DFT results

Task: estimate the PBEsol result for CaBi2ZrO6 in R-3.
Answer: directionally averaged hole effective mass (harmonic mean) 1.390 m_0, Hill shear modulus 48.42 GPa, isotropic Young's modulus in the Voigt–Reuss–Hill (VRH) scheme 122.0 GPa, C11 169.8 GPa and C12 75.75 GPa

Q: What does PBEsol give for the tantalum niobium germanide TaNbGe in Fmmm, #69 (-1% [001] uniaxial strain)?
A: The average volume per atom is 16.5 Å³ per atom.

Q: What does SevenNet-0 (machine-learned potential) give for La5Si2O12 in C2/m, #12?
A: The average volume per atom is 14.5 Å³ per atom.

Task: estimate the r2SCAN+D4 result for ordered KCuSe0.5S0.5 in C2/m, #12.
Answer: electron effective mass 0.16 m_0

Experiment gives unstrained SiC (3C, F-43m) an electronic permittivity of 6.52. Experiment gives unstrained SiC (6H, P63mc) a refractive index of 2.72. Experiment gives unstrained SiC (α (4H or 6H)) a size of the birefringence of 0.043 (single crystal, at 589 nm).
Q: What does r2SCAN give for 33R-SiC (-1.5% biaxial strain parallel to (0001))?
A: The minimum optical phonon frequency ω_min at the Γ point (imaginary modes negative) is 85.89 cm-1, the orientationally averaged electronic relative permittivity εr,∞ is 6.554, the orientationally averaged refractive index in the long-wavelength limit is 2.560 and the optical birefringence (extraordinary minus ordinary) is 0.065.

Task: estimate the HISS result for the strontium silver gallium germanide SrAg2GaGe in Imm2, #44.
Answer: near-Fermi-level density of states (DOS, window half-width ≈ 0.2 eV) 0.318 states/eV per atom

Task: estimate the PBEsol result for PtPd3 in Pmm2.
Answer: average volume per atom 14.7 Å³ per atom

Q: What does r2SCAN give for intermetallic Ca2PdAu in Fm-3m, #225 (+0.5% biaxial strain parallel to (110))?
A: The near-Fermi-level density of states (DOS, window half-width ≈ 0.2 eV) is 0.460 states/eV per atom, the mean carrier speed at the Fermi energy is 7.028 10⁵ m/s, the E(ε) − E(0) is 0.350 meV/atom and the average of the two in-plane principal stresses (tension taken as positive) is 0.463 GPa.

Q: What does PBEsol give for the rubidium scandium sulfide RbScS2 in P6_3/mmc, #194?
A: The minimum optical phonon frequency ω_min at the Γ point (imaginary modes negative) is 59.90 cm-1, the directionally averaged lattice thermal conductivity κL at 300 K is 4.212 W/(m K), the lattice thermal conductivity perpendicular to the c axis at 300 K is 4.784 W/(m K), the κL along the c axis at 300 K is 3.068 W/(m K) and the average lattice thermal conductivity of the isotopically pure crystal at 300 K is 4.239 W/(m K).

Task: estimate the PBEsol result for the magnesium palladium copper germanide MgPdCuGe in F-43m, #216.
Answer: average volume per atom 14.5 Å³ per atom

Task: estimate the PBEsol result for MgGeO3 in C2/m.
Answer: electron effective mass 0.34 m_0

Task: estimate the HSE06 result for the strontium tin lead silicide Sr2SnPbSi in Pm, #6.
Answer: near-Fermi-level density of states (DOS, window half-width ≈ 0.2 eV) 0.293 states/eV per atom, Hill shear modulus 14.20 GPa, isotropic Young's modulus in the Voigt–Reuss–Hill (VRH) scheme 37.29 GPa, νH 0.314, longitudinal acoustic velocity (polycrystalline average) 3.056 km s⁻¹ and transverse wave speed cT in a polycrystalline solid 1.593 km s⁻¹